{"compound": "InGaZnO4 in the amorphous phase", "system": "O atom (bonded to 2 Ga and 1 Zn; 3.49 Å from the defect) at an O vacancy (charge 0; the missing O was bonded to 1 In, 1 Ga and 2 Zn; nearest metals In at 1.7 Å, Ga at 1.7 Å, Zn at 2.4 Å, Zn at 2.8 Å and In at 3.6 Å)", "method": "LAK on r²SCAN geometries", "remark": "such values missed their lab check; a learned potential made the glass", "¹⁷O quadrupolar coupling constant C_Q [MHz]": -4.87}
{"compound": "amorphous In-Ga-Zn oxide (In:Ga:Zn = 2:3:1)", "system": "O atom (bonded to 1 In, 1 Ga and 2 Zn; 2.43 Å from the defect) at an O vacancy holding one H (charge -1; as H on metal; the missing O was bonded to 1 In and 2 Ga; nearest metals Ga at 1.8 Å, Ga at 1.8 Å, In at 2.1 Å, Ga at 3.6 Å and Ga at 3.6 Å)", "method": "LAK on r²SCAN geometries", "remark": "such values missed their lab check; a learned potential made the glass; it may ionize in a larger cell; metals trap two of the electrons, and in HSE06 such forms are almost never as stable as charge +1", "¹⁷O quadrupolar coupling constant C_Q [MHz]": 3.90}
{"compound": "amorphous In-Zn-O with In:Zn = 5:1", "system": "O atom (bonded to 1 In and 3 Zn; 3.57 Å from the defect) at an O vacancy holding one H (charge +1; as H on metal; the missing O was bonded to 1 In and 2 Zn; nearest metals In at 1.8 Å, Zn at 2.1 Å, Zn at 2.7 Å, In at 3.6 Å and In at 3.6 Å)", "method": "LAK on r²SCAN geometries", "remark": "such values missed their lab check; a learned potential made the glass", "¹⁷O quadrupolar coupling constant C_Q [MHz]": -2.77}
{"compound": "amorphous In-Ga-Zn oxide (In:Ga:Zn = 3:1:2)", "system": "O atom (bonded to 2 In and 1 Ga at 1.86 to 2.07 Å), defect-free, quenched sample 5", "method": "r²SCAN with semicore states", "remark": "such values missed their lab check; a learned potential made the glass", "¹⁷O quadrupolar coupling constant C_Q [MHz]": 4.61}
{"compound": "amorphous In-Ga oxide (In:Ga = 3:1)", "system": "O atom (bonded to 2 In and 1 Ga; 3.63 Å from the defect) at interstitial H (charge +1; as a hydroxyl; nearest metals In at 2.5 Å, In at 2.7 Å, In at 2.7 Å, In at 2.9 Å and In at 3.0 Å)", "method": "r²SCAN", "remark": "such values missed their lab check; a learned potential made the glass; includes a lasting rearrangement of the glass", "¹⁷O quadrupolar coupling constant C_Q [MHz]": 5.35, "EFG asymmetry parameter η": 0.06}
{"compound": "a-In–Ga–Zn–O with cation ratio In:Ga:Zn = 3:2:1", "system": "O atom (bonded to 3 In and 1 Ga; 2.72 Å from the defect) at interstitial H (charge -1; as H on metal; nearest metals Ga at 1.8 Å, In at 2.0 Å, Zn at 2.4 Å, In at 2.5 Å and Ga at 2.8 Å)", "method": "r²SCAN", "remark": "such values missed their lab check; a learned potential made the glass; usually not the lowest form at this charge; includes a lasting rearrangement of the glass; the sign means little, as η is near 1", "¹⁷O quadrupolar coupling constant C_Q [MHz]": 2.41, "EFG asymmetry parameter η": 0.92}
{"compound": "a-In–Ga–Zn–O with cation ratio In:Ga:Zn = 2:2:1", "system": "O atom (bonded to 2 In, 1 Ga and 1 Zn at 1.92 to 2.28 Å), defect-free, quenched sample 1", "method": "r²SCAN", "remark": "such values missed their lab check; a learned potential made the glass", "¹⁷O quadrupolar coupling constant C_Q [MHz]": 3.68, "EFG asymmetry parameter η": 0.36}
{"compound": "amorphous In-Zn-O with In:Zn = 1:3", "system": "O atom (bonded to 4 Zn at 1.89 to 2.05 Å), defect-free, quenched sample 2", "method": "r²SCAN with semicore states", "remark": "such values missed their lab check; a learned potential made the glass", "¹⁷O quadrupolar coupling constant C_Q [MHz]": 3.32}
{"compound": "amorphous In-Zn-O with In:Zn = 1:1", "system": "O atom (bonded to 3 In; to 3 In and 1 Zn without the defect; 3.07 Å from the defect) at an O vacancy holding two H (charge +2; as one H on metal and a hydroxyl; the missing O was bonded to 2 In and 1 Zn; nearest metals Zn at 1.9 Å, In at 2.0 Å, In at 2.3 Å, In at 3.2 Å and In at 3.4 Å)", "method": "HSE06 on r²SCAN geometries", "remark": "such values missed their lab check; a learned potential made the glass", "¹⁷O quadrupolar coupling constant C_Q [MHz]": 5.55}
{"compound": "a-In–Ga–Zn–O with cation ratio In:Ga:Zn = 1:2:1", "system": "O atom (bonded to 2 Ga and 2 Zn; to 2 Ga and 1 Zn without the defect; 2.35 Å from the defect) at an O vacancy holding one H (charge -1; as H on metal; the missing O was bonded to 3 Ga; nearest metals Ga at 1.4 Å, Zn at 2.0 Å, Ga at 2.3 Å, Zn at 3.0 Å and Ga at 3.2 Å)", "method": "r²SCAN", "remark": "such values missed their lab check; a learned potential made the glass; metals trap two of the electrons, and in HSE06 such forms are almost never as stable as charge +1", "¹⁷O quadrupolar coupling constant C_Q [MHz]": -3.85, "EFG asymmetry parameter η": 0.65}
{"compound": "amorphous Ga2O3", "system": "O atom (bonded to 3 Ga; 2.73 Å from the defect) at an O vacancy holding two H (charge +2; as one H on metal and a hydroxyl; the missing O was bonded to 3 Ga; nearest metals Ga at 1.8 Å, Ga at 1.9 Å, Ga at 2.4 Å, Ga at 3.1 Å and Ga at 3.5 Å)", "method": "r²SCAN", "remark": "such values missed their lab check; a learned potential made the glass", "¹⁷O quadrupolar coupling constant C_Q [MHz]": 6.08, "EFG asymmetry parameter η": 0.51}
{"compound": "amorphous In-Ga-Zn oxide (In:Ga:Zn = 1:4:1)", "system": "O atom (bonded to 3 Ga; 3.74 Å from the defect) at interstitial H (charge +1; as a hydroxyl; nearest metals Ga at 2.3 Å, Zn at 2.5 Å, Ga at 2.5 Å, Ga at 2.5 Å and Zn at 2.8 Å)", "method": "HSE06 on r²SCAN geometries", "remark": "such values missed their lab check; a learned potential made the glass", "¹⁷O quadrupolar coupling constant C_Q [MHz]": 4.30}
{"compound": "a-In–Ga–Zn–O with cation ratio In:Ga:Zn = 1:1:4", "system": "O atom (bonded to 4 Zn; to 3 Zn without the defect; 3.00 Å from the defect) at interstitial H (charge -1; as H on metal; nearest metals Ga at 1.5 Å, In at 2.3 Å, Zn at 2.5 Å, Zn at 2.5 Å and Zn at 3.1 Å)", "method": "LAK on r²SCAN geometries", "remark": "such values missed their lab check; a learned potential made the glass; usually not the lowest form at this charge; includes a lasting rearrangement of the glass", "¹⁷O quadrupolar coupling constant C_Q [MHz]": 1.75}
{"compound": "amorphous Ga-Zn-O with Ga:Zn = 1:5", "system": "O atom (bonded to 1 Ga and 2 Zn at 1.85 to 1.93 Å), defect-free, quenched sample 2", "method": "r²SCAN with semicore states", "remark": "such values missed their lab check; a learned potential made the glass", "¹⁷O quadrupolar coupling constant C_Q [MHz]": 3.53}
{"compound": "amorphous In-Ga-Zn oxide (In:Ga:Zn = 5:1:6)", "system": "O atom (bonded to 1 In and 3 Zn at 1.93 to 2.21 Å), defect-free, quenched sample 4", "method": "r²SCAN with semicore states", "remark": "such values missed their lab check; a learned potential made the glass", "¹⁷O quadrupolar coupling constant C_Q [MHz]": 3.39}
{"compound": "a-In–Ga–Zn–O with cation ratio In:Ga:Zn = 1:1:2", "system": "O atom (bonded to 1 Ga and 2 Zn at 1.83 to 1.95 Å), defect-free, quenched sample 1", "method": "LAK on r²SCAN geometries", "remark": "such values missed their lab check; a learned potential made the glass; the sign means little, as η is near 1", "¹⁷O quadrupolar coupling constant C_Q [MHz]": -2.30}